Calculated properties

[HSE06] MgCdS2 [Pna21]: electronic permittivity = 4.35, refractive index = 2.09, birefringence = 0.020, reflectance below the gap = 0.124, electronic polarisability = 12.1 Å³ per formula unit
[HSE06] AlVO₄ [C222₁, #20]: electronic permittivity = 2.37, refractive index = 1.54, birefringence = 0.000, reflectance below the gap = 0.045, electronic polarisability = 9.33 Å³ per formula unit
[r2SCAN + spin-orbit coupling] CuZn2InSe4 [I-42m] (remark: The undoped crystal's own electrons and holes change the coefficient by 10 μV/K or more up to 10¹⁸ per cm³ at 600 K and up to 10¹⁹ at 900 K, and the second set's often at heavier doping and lower temperature too. Those values, of which some even have their sign reversed, hang on the gap, and on giving electrons and holes the same relaxation time. r2SCAN usually makes a gap too narrow. HSE06 gives these bands a gap of 1.37 eV): undoped Seebeck coefficient with scattering by density of states (600 K) = -518 μV/K, undoped Seebeck coefficient with scattering by density of states (900 K) = -324 μV/K
[r²SCAN] As₂O₅ [P4₁2₁2, #92]: refractive indices for light polarised (across c) = 1.819, refractive indices for light polarised (along c) = 1.866
[r2SCAN+U] Li₂VF₆ [P4₂/mnm, #136]: rms displacement along one axis at 298 K (Li) = 0.127 Å, rms displacement along one axis at 298 K (V) = 0.079 Å, rms displacement along one axis at 298 K (F) = 0.109 Å
[r²SCAN] B82 Ni₂In, XPS Ni 2p signal, reference: NiAl, in space group 221: binding energy from the Fermi level = 851.87 eV, binding energy shift = -0.93 eV, initial state part of the shift = -0.75 eV, screening part of the shift = -0.18 eV
[r²SCAN] SmAsO4 [I41/amd], at 600 K: median free path (heat carriers) = 20 nm, median speed (heat carriers) = 3.1 km/s, median lifetime (heat carriers) = 6.2 ps
[r²SCAN] BaYGe₄N₇ [P6₃mc, #186]: highest polar longitudinal frequency = 861 cm-1
[r2SCAN + spin-orbit coupling] ordered Mg₀.₅Zn₀.₅S [Cm, #8], p-type carriers: highest power factor over relaxation time (300 K) = 20 ×10¹⁰ W/(m K² s), highest power factor over relaxation time (600 K) = 49 ×10¹⁰ W/(m K² s), highest power factor over relaxation time (900 K) = 72 ×10¹⁰ W/(m K² s)
[r2SCAN+U] LiFeSiO₄ [Pc, #7] (remark: without LO-TO splitting): highest zone-center phonon frequency = 947 cm-1
[r2SCAN+U and HSE06] MnTi2GeO6 [R3]: elastic constant (C11) = 244 GPa, elastic constant (C12) = 122 GPa, elastic constant (C13) = 79.7 GPa, elastic constant (C33) = 98.5 GPa, elastic constant (C44) = 24.7 GPa, elastic constant (C14) = 9.5 GPa
[r2SCAN + spin-orbit coupling] ordered Sr₀.₇₅Ca₀.₂₅O [Cmmm, #65], p-type carriers: Seebeck coefficient at 900 K (doping 1e+18 per cm³) = 881 μV/K, Seebeck coefficient at 900 K (doping 1e+19 per cm³) = 683 μV/K, Seebeck coefficient at 900 K (doping 1e+20 per cm³) = 485 μV/K, Seebeck coefficient at 900 K (doping 1e+21 per cm³) = 290 μV/K
[r2SCAN and HSE06] CuZnPdO₄ [Imma, #74]: static dielectric constant = 10
[r2SCAN + spin-orbit coupling] AgZnGaTe3 [Cm] (remark: The undoped crystal's own electrons and holes change the coefficient by 10 μV/K or more up to 10¹⁸ per cm³ at 600 K and up to 10¹⁹ at 900 K, and the second set's often at heavier doping and lower temperature too. Those values, of which some even have their sign reversed, hang on the gap, and on giving electrons and holes the same relaxation time. r2SCAN usually makes a gap too narrow. HSE06 gives these bands a gap of 0.83 eV): undoped carriers of each sign (300 K) = 6.7e+14 per cm³, undoped carriers of each sign (600 K) = 2.3e+17 per cm³, undoped carriers of each sign (900 K) = 2.6e+18 per cm³
[r2SCAN+rVV10] beta-GaS [P6₃/mmc, #194], T/K = 600: cubic forces at classical thermal displacements percent of harmonic = 23, four phonon percent of heat carrying phonons scattering = 20, tunnelling percent of conductivity = 1
[HSE06 + spin-orbit coupling] CaIn₂O₄ [Fd3̄m, #227], free carriers (electrons): Seebeck coefficient at 300 K (doping 1e+18 per cm³) = -348 μV/K, Seebeck coefficient at 300 K (doping 1e+19 per cm³) = -163 μV/K, Seebeck coefficient at 300 K (doping 1e+20 per cm³) = -46 μV/K